[r2SCAN+rVV10] NMe3 adsorbed on amorphous SiO2 with 4.1 Si-CH3 per nm², coverage 0.69 per nm², intact (remark: one small patch, and a learned potential made the glass): shortest nonbonded distance from adsorbate N to surface H = 2.32 Å